When MgV<sub>2</sub>F<sub>12</sub> (space group R-3) is calculated with r²SCAN+U+rVV10, the formation energy per atom is -3.0 eV/atom. We ran r²SCAN+D4 on HfTiTe (space group P4/nmm) and found that its formation energy per atom is -0.6 eV/atom. When W<sub>15</sub>Ge (space group Pm-3m) is calculated with r²SCAN, the formation energy per atom is 0.1 eV/atom. We ran r²SCAN on CaYCu<sub>4</sub>Be<sub>3</sub>Al<sub>3</sub> (space group C2) and found that its formation energy per atom is -0.3 eV/atom. We ran r²SCAN+rVV10 on BaThSbS (space group P4/nmm) and found that its formation energy per atom is -1.7 eV/atom. When La<sub>2</sub>BC (space group C2/m) is calculated with r²SCAN, the formation energy per atom is -0.4 eV/atom. We ran r²SCAN on KNa<sub>7</sub>Ba<sub>4</sub>Mg<sub>4</sub>(PO<sub>4</sub>)<sub>8</sub> (space group P1) and found that its formation energy per atom is -2.8 eV/atom. When Li<sub>2</sub>CaLuMgAlN<sub>4</sub> (space group P2<sub>1</sub>/c) is calculated with r²SCAN, the formation energy per atom is -1.2 eV/atom. We ran r²SCAN+rVV10 on CsSc<sub>9</sub>Te<sub>12</sub> (space group Cm) and found that its formation energy per atom is -1.4 eV/atom. When Ni<sub>2</sub>Pt (space group P2<sub>1</sub>/m) is calculated with r²SCAN, the formation energy per atom is -0.1 eV/atom. When Ra<sub>2</sub>PtAu<sub>2</sub> (space group Cmcm) is calculated with r²SCAN, the formation energy per atom is -0.7 eV/atom. When Pu<sub>4</sub>Ge<sub>3</sub> (space group I-43d) is calculated with r²SCAN, the formation energy per atom is -0.7 eV/atom.